Q: What does r2SCAN+rVV10 give for the reaction SiH2(g) → SiH2* (addition to dangling bonds; one Si atom bonds to the bare site) at a bare C atom on otherwise H-terminated diamond (110) surface (H* on an C next to the site, 1.07 nm² cell)?
A: The Si-C bond length of the newly formed bond in the product is 1.94 angstrom.